Q: What does PBEsol ΔSCF on r2SCAN geometries give for a Sc–Zn defect pair (Sc_Ga–Zn_Ga) in Ga1 N1 (charge -1, atom: N with 2 Ga at 1.90 Å, 1 Zn at 2.02 Å and 1 Sc at 2.03 Å, 2.0 Å from the defect) (remark: such values missed their lab check)?
A: The ΔEB(N 1s) relative to the perfect crystal is -1.18 eV.

Task: estimate the LAK with a full core hole on r2SCAN geometries result for an O atom (neighbours Ga at 1.80 Å (which has 4 O), Zn at 1.91 Å (4 O), In at 2.39 Å (5 O)) in non-crystalline In–Ga–Zn oxide with [In]:[Ga]:[Zn] = 1:4:1 (defect-free, quenched sample 8, 1 eV broadening, energy scale calibrated to ZnO's measured peak) (remark: not checked against measurements; a learned potential made the glass).
Answer: oxygen K-edge photoabsorption cross section at peak 1 of 5 0.93 Mb, oxygen K-edge photoabsorption cross section at peak 2 of 5 0.91 Mb, absolute height of the 3rd of 5 oxygen K-edge absorption peaks 0.64 Mb, O K-edge absorption cross section at the 4th of 5 peaks 0.44 Mb and O K-edge absorption cross section at the 5th of 5 peaks 0.43 Mb

Q: What does rev-vdW-DF2 give for the loss of one H atom from adsorbed CH3CH2I to the Mo(110) surface, leaving CH2CH2I* and H*, at an iodine precoverage of 5.3 atoms per nm² (1.12 nm² cell) (remark: not checked against measurements; the layer rearranges into a higher form than its reference, and a lower one may exist)?
A: The reaction energy for separately adsorbed reactants and products is 0.42 eV.

Q: What does B3LYP-D4/C-PCM give for the second intermediate in the aqueous cleavage of the Si-N bond of Si(OSiH3)2(NH2)-NHSiH3 (a cluster model of silicon oxynitride) by F⁻ with NH4⁺ (3 further explicit waters, etchant at 1 mol/L, its parts already together, associative path; at this point: adduct)?
A: The Si–N(leaving group) distance is 1.722 Å, the Si–F distance to the incoming group is 1.667 Å and the bond angle between the newly attached and departing groups is 122 deg.

Task: estimate the PBE0-D3(BJ)/SMD//B3LYP-D4 result for the aqueous cleavage of the Ta-O bond of TaO(OH)2-OTaO(OH)2 (a cluster model of Ta2O5) by acid hydrolysis with H3O⁺ (4 further explicit waters, etchant at 1 mol/L, hydrolysis) (remark: this method missed its lab check; the metal has fewer neighbors than in many solids, so may react far more easily than its film; the metal may hold too few waters; ωB97M-V's barriers on metals are below measured ones; forms with a further bridge, which can be much lower, were left out).
Answer: Δ‡G at 25 °C (greatest increase from the reactants or any preceding local minimum) 58.5 kJ mol⁻¹ and log10 of the Eyring rate constant per bond (s⁻¹) at 25 °C and 1 M etchant 2.5

Q: What does DFT-PBEsol give for Be-Hf co-doped h-BN-like GaN (8.33% Be, 8.33% Hf of cation sites), constrained to be planar (stress-free, one quasi-random Ga40Be4Hf4N48 cell) (remark: not checked against measurements)?
A: The energy difference from the wurtzite phase, E − E_wurtzite is 347.3 meV per formula unit.

Q: What does ωB97X-D3(BJ) give for the gas-phase protolysis ReCl5 + CH3OH → Re(CH3O)Cl4 + HCl?
A: The newly formed Re–O bond distance in product 1 is 1.81 Å, the Mayer bond order (MBO) of the newly formed Re–O bond in the first product is 1.25, the Re Hirshfeld charge (first product) is 0.53 e, the new H–Cl bond length in the second product is 1.28 Å and the BO_Mayer(H–Cl) of the new bond in product 2 is 0.99.

Q: What does harmonic transition-state theory on optB88-vdW//rev-vdW-DF2 give for the reaction CH3CH(CH3)NCHCHNC(CH3)CH3* → CH3CH(CH3)NCHCNC(CH3)CH3* + H* on Ni(111) (remark: the same calculation in rev-vdW-DF2 missed its lab check on barriers)?
A: The log10 k_fwd (s⁻¹) at 200 °C is 9.4, the log10 k_fwd (s⁻¹) at 300 °C is 10.1, the log10 k_fwd (s⁻¹) at 400 °C is 10.6 and the log10 kb (s⁻¹ per site, unit coverages) at 300 °C is 7.5.

Q: What does DFT-HSE06 give for Si-site Mg complexed with Si-site vanadium in 4H-SiC (4H polytype, charge -2, spin 1/2, on the quasi-cubic site of Si and the quasi-cubic site of Si, about C1 symmetry)?
A: The total carbon spin population is -0.09 electrons, the total magnesium spin population is 0.00 electrons, the total silicon spin population is 0.06 electrons and the total vanadium spin population is 1.04 electrons.

Task: estimate the r2SCAN-D4//ωB97X-D3(BJ) result for the protolytic elimination of HF from NbCl2F3 + HCl to form NbCl3F2 in the gas phase (remark: the same calculation in ωB97M-V missed its lab check on transition metals' reaction enthalpies).
Answer: enthalpy change of the reaction at 298 K 28.9 kJ mol⁻¹

Q: What does r2SCAN+rVV10 give for perovskite (KTaO3)_8 containing 4 substitutional Nb at Ta positions (one quasi-random cell, stress-free, space group Cc) (remark: not checked against measurements)?
A: The calculated bandgap energy is 2.50 eV.

Task: estimate the optB88-vdW//rev-vdW-DF2 result for the AlH(CH3)2* → Al(CH3)2* + H* step on Al-terminated Al3Ta(110) at a CH3 precoverage of 8.6 nm⁻² (1.4 nm² cell) (remark: the same calculation in rev-vdW-DF2 missed its lab check on clean surfaces' barriers; the layer has a lower arrangement that the search missed; the layer rearranges into a higher form than its reference, and a lower one may exist; it binds differently on the clean surface).
Answer: transition-state destabilization relative to the clean surface, both energies referenced to the gas (positive = less stable) 2.24 eV

Task: estimate the DFT-PBEsol result for adsorbed atomic H on the (111) surface of Ir (Fm-3m) (unreconstructed, with the B step (close-packed, with a triangular microfacet), on the vicinal (332) surface with terraces 12.5 Å wide, one H per 8.1 Å of step) (remark: the same calculation in r2SCAN+rVV10 missed its lab check).
Answer: E_terrace − E_step (total energies at the most stable site of each kind, positive if the step is preferred) 0.14 eV, shift in step-edge energy per unit length for terrace-to-step transfer of hydrogen -17 meV/Å, log10 of the step-to-terrace site occupancy ratio (most stable site of each, dilute Boltzmann estimate at 25 °C) 2.4, log10 of the step-to-terrace site occupancy ratio (most stable site of each, dilute Boltzmann estimate at 200 °C) 1.5 and log10 of the step-to-terrace site occupancy ratio (most stable site of each, dilute Boltzmann estimate at 400 °C) 1.0

Q: What does DFT-HSE06 give for a Si–H defect pair (Si_N–H_i) in β-Si3N4 (No. 176) (on the N site with 3 Si neighbours at a mean 1.74 Å, net spin 0 μB at charge 0 and 1 μB at charge -1) (remark: one charge is never the lowest (negative U); such energies were too low in their lab check)?
A: The vertical photoionisation energy for electron release from charge state -1 is 2.57 eV and the Eem^vert (h⁺ capture, initial q = -1) is 3.20 eV.

Task: estimate the PBEsol ΔSCF on r2SCAN+rVV10 geometries result for a surface O atom (bonded to H and Al, and to Ga of the adsorbate; donating an H bond to O; level with the adsorbate-free surface's top heavy atom) beside intact adsorbed GaMe3 on (OH + H)/AlN(10-10) (one Al-OH bond per top Al, one N-H bond per top N) (coverage 1.08 per nm²) (remark: its lab check passed, but had no case like this; the surface is metastable, as it has a lower form).
Answer: O 1s binding energy (referenced to the vacuum level of the adsorbate-free surface, calibrated to one measured line) 536.49 eV

Q: What does DD-PBE0 on HSE06 geometries give for a B–Ni defect pair (B_Si–Ni_i) in Si (charge 0, spin 1/2, about Cs symmetry, nucleus: Si with 4 Si at 2.36 to 2.38 Å, 2.93 Å from the atom with the most spin, mean of 2 alike) (remark: another electronic state than HSE06's; the isotropic part lacks core polarization)?
A: The ²⁹Si a_iso is 1.63 MHz and the ²⁹Si anisotropic HFCC A_aniso (A∥ = A_iso + 2A_aniso) is 0.33 MHz.

Task: estimate the DFT-HSE06 result for Mo-site Sr (Sr_Mo) in 2H-MoSe2 (No. 194) (remark: not converged with the cell's size).
Answer: ZPL (h⁺ capture at q = -2) 0.99 eV, relaxation energy E_rel (hole capture, initial charge -2) 0.02 eV, emission peak energy for radiative hole capture in charge state -2 0.97 eV and emission FWHM at 300 K for hole capture in charge state -2 0.08 eV

Q: What does HSE06 on r2SCAN+rVV10 geometries give for Mg-Mo co-doped h-BN-like GaN (25% Mg, 8.33% Mo of cation sites), constrained to be planar (stress-free, one quasi-random Ga32Mg12Mo4N48 cell) (remark: this method missed its lab check; an electronic state is unsure; a structure has almost no gap, so the k-mesh may be too coarse)?
A: The calculated bandgap energy (counting any defect levels) is 0.50 eV.

Task: estimate the DFT-HSE06 result for Zn on In's site beside a vacancy of Se in free-standing monolayer InSe (remark: not checked against measurements).
Answer: formation energy when neutral (from hcp Zn, solid In and solid Se) 2.84 eV

Task: estimate the HSE06 on r2SCAN geometries result for F-43m GaP containing 7.7×10²⁰ cm⁻³ of Te_P defects (3.12% of P sites) (periodic array of neutral dopants, at the undoped r2SCAN lattice, no spin-orbit coupling) (remark: this method missed its lab check; the sampled k-points may miss some valleys).
Answer: Fermi level position above the VBM 2.431 eV, electron optical effective mass 0.407 m_0 and ħω_p 1.62 eV

Q: What does r2SCAN+rVV10 give for the band of the O-H stretch of weakly hydrogen-bonded OH bonded to Ga (one mode per cell) at the reacting site after the step O-HfCl3* + H2O → O-HfCl2(OH)* + HCl (earlier: HfCl4 binds at O-H and loses Cl as HCl) on amorphous InGaZnO4 with a surface OH density of 6.9 nm⁻² (1.2 nm² cell) (remark: one small patch, and a learned potential made the glass; other bonds also changed, which the equation doesn't show; the product may have lower forms)?
A: The average length of the stretching bonds is 0.968 Å, the longitudinal Cartesian force constant between the bonded atoms is 46.8 eV/Å² and the length of the H···Cl hydrogen bond is 2.38 Å.

Task: estimate the LAK with a full core hole on r2SCAN geometries result for an O atom (of a hydroxyl; neighbours Ga at 1.90 Å (which has 4 O), Zn at 2.07 Å (5 O); H at 0.978 Å; 0.98 Å from the defect) at interstitial H (charge +1; as a hydroxyl; nearest metals Ga at 2.4 Å, Zn at 2.6 Å, Zn at 2.8 Å, Ga at 2.8 Å and In at 3.0 Å) in amorphous In-Ga-Zn oxide (In:Ga:Zn = 1:1:2) (1 eV broadening, energy scale calibrated to ZnO's measured peak) (remark: such values missed their lab check; a learned potential made the glass).
Answer: O K-edge absorption onset at a cross section of 0.25 Mb 534.10 eV, O K-edge XAS centroid (528–548 eV) 539.06 eV and position of the only O K-edge absorption peak 537.0 eV

Task: estimate the PBEsol on r2SCAN geometries result for Sc-site Pd (Pd_Sc) in cubic Al1 Sc1 (No. 221) (rich limits set by the pure elements or spontaneous vacancies, ignoring other compounds) (remark: not checked against measurements; may not be converged with the cell's size).
Answer: Pd impurity formation energy in the Sc-rich limit, referenced to bulk Pd -0.48 eV and Pd impurity formation energy in the Al-rich limit, referenced to bulk Pd -1.42 eV

Task: estimate the DFT-HSE06 result for an O–Si defect pair (O_As–Si_Ga) in As1 Ga1 (charge +1, spin 1/2, about C1 symmetry, nucleus: O with 1 Si at 1.62 Å and 1 Ga at 1.98 Å, part of the defect, 3.08 Å from the atom with the most spin) (remark: this charge is never the stable one).
Answer: ¹⁷O HFC principal value Aii (lowest in magnitude) -83.2 MHz, ¹⁷O HFC principal value Aii (second largest in magnitude) -83.4 MHz, oxygen-17 hyperfine interaction tensor eigenvalue farthest from zero -96.7 MHz and core-polarization contribution to the ¹⁷O isotropic hyperfine coupling constant 1.86 MHz